Calculations on As2S3 (space group P-1) (-1.5% uniaxial strain along [100]) with LDA yield a direction-averaged hole mass mh (harmonic mean) of 1.241 mₑ.